When B4N3P in #38 is calculated with SCAN, the computed minimum direct band gap is 0.788 eV. We ran HISS on Ta2Ni2AlIn in P-4m2 (on the lattice of Ta2Pt2AlIn) and found that its computed minimum direct band gap is 0.380 eV. When K2PdF3Cl in #38 is calculated with SevenNet-0 (machine-learned potential), the heat of formation is -1.98 eV per atom. When Ni8AuInSn2 in #156 (external pressure of 4 GPa) is calculated with r²SCAN, the volumetric change is -2.365 %. We ran PBEsol on CsKMoOF5 in #44 and found that its net magnetic moment μ is 0.11 μB per atom. We ran rev-vdW-DF2 on CH2As4 in #1 and found that its average electron effective mass is 0.46 m0. We ran HSE06 on Pb2Ti2O5 in #123 and found that its D(E) averaged from about 0.2 eV below to about 0.2 eV above E_F is 0.186 states/eV per atom. When PbMgSe2 in #38 is calculated with rev-vdW-DF2, the computed minimum direct band gap is 0.986 eV.